Simulation summary

- Cr3Si-type Nb$_3$Pt, point defect $\mathrm{Li_{Nb}}$, substituted fraction x = 1/24: r²SCAN+SOC density of states within about 0.4 eV of the Fermi level 0.891 states/eV per atom
- La2PdZn4Ga3 in P-4m2, neutral Ga-on-La antisite, 30-atom cell: rev-vdW-DF2 density of states within about 0.4 eV of the Fermi level 0.441 states/eV per atom